Computed values

Crystal, Space group, System, Theory, Surface energy [J/m2]
SrScAgSeTe2, #63, "(110) facet, d_slab = 8.1 Å", r2SCAN meta-GGA, 0.51